DFT results

- monoclinic C₈H₄Br₆ (C2/c): r2SCAN+rVV10 theoretical band gap 3.2 eV
- orthorhombic SbO₂(OH) (Fdd2): HSE06 theoretical band gap 3.2 eV
- orthorhombic Gd₂GeO₅ (Pnma): HSE06 theoretical band gap 5.1 eV
- LaCoAl5 (P4/mmm): r²SCAN theoretical band gap 0.0 eV
- monoclinic Sr₂AgPtO₆ (P2₁/c): HSE06 theoretical band gap 0.2 eV
- orthorhombic Hg(ClO₃)(OH) (Pbcm): HSE06 theoretical band gap 4.4 eV
- monoclinic Zn₃Se₂S (Cc): HSE06 theoretical band gap 2.7 eV
- monoclinic SrGaF₅ (C2/c): HSE06 theoretical band gap 8.3 eV
- monoclinic ThTe₃ (P2₁/m): HSE06 theoretical band gap 1.0 eV
- monoclinic Ag₅Fe₂F₁₂ (C2/m): r2SCAN+U theoretical band gap 0.6 eV
- monoclinic Li₂ScInS₄ (P2/m): HSE06 theoretical band gap 2.3 eV
- RbTlSrCl6 (P-31c): HSE06 theoretical band gap 3.9 eV
- triclinic C₁₀H₁₀BCl₃CuF₄N₂S₂ (P1̄): HSE06 theoretical band gap 3.0 eV
- La8Rh3Ir (Cm): r²SCAN theoretical band gap 0.0 eV
- BaAg2O4 (I41/a): HSE06 theoretical band gap 2.5 eV
- monoclinic Li₄Cr₃VO₈ (P2/m): HSE06 theoretical band gap 3.1 eV
- rhombohedral RbAl(SeO₃)(SeO₄) (R3̄m): HSE06 theoretical band gap 4.8 eV
- tetragonal FeSnOS (P4/nmm): HSE06 theoretical band gap 0.7 eV
- trigonal LaNiIO₆ (P312): HSE06 theoretical band gap 3.9 eV
- C5H6ClCrNO3 (Cc): r2SCAN+rVV10 theoretical band gap 3.3 eV
- triclinic C₁₁H₁₁N₃O₂ (P1̄): HSE06 theoretical band gap 1.8 eV
- orthorhombic NiPt₃ (Cmmm): HSE06 theoretical band gap 0.0 eV
- monoclinic La₈IrPd₂ (C2/m): r²SCAN theoretical band gap 0.0 eV
- rhombohedral HgAsP (R3m): HSE06 theoretical band gap 0.8 eV
- Ir2Cu (P-3m1): r²SCAN theoretical band gap 0.0 eV
- triclinic TiNbSbO₆ (P1̄): HSE06 theoretical band gap 3.4 eV
- monoclinic Na₄CuO₃ (Cc): r2SCAN+U theoretical band gap 1.5 eV
- monoclinic Li₃Cu₄CoO₈ (C2/m): HSE06 theoretical band gap 0.0 eV
- pyrite-type CdSe₂: HSE06 theoretical band gap 1.5 eV
- orthorhombic Ti₃WIr₂ (Cmmm): r²SCAN theoretical band gap 0.0 eV
- Mn3Be2Si4 (C2/c): r²SCAN theoretical band gap 0.0 eV
- monoclinic Mg₂ZnN₂ (C2/m): HSE06 theoretical band gap 1.7 eV